WSi₂ (I4/mmm, tetragonal), Ni_W center, rich conditions defined by equilibrium with the elemental solids or by vacancy formation energies falling to zero, other intermetallic or compound phases disregarded | optB86b-vdW on r2SCAN geometries (remark: not checked against measurements; may not be converged with the cell's size) | Ni impurity formation energy in the W-rich limit, referenced to bulk Ni: 1.66 eV | Ni impurity formation energy in the Si-rich limit, referenced to bulk Ni: 0.74 eV
(1 1 0) fault in CsCl-type RuAl whose displacement vector moved from the antiphase value 1/2[1 1̄ 1] to roughly [0.63 -0.63 0.5] | DFT-r2SCAN (remark: it slid to another displacement vector as it relaxed) | excess volume per unit area: 0.17 angstrom | nearest-neighbor Al-Al distance (shortest): 2.88 angstrom | shortest Al–Ru interatomic distance: 2.53 angstrom | nearest-neighbor Ru-Ru distance (shortest): 2.63 angstrom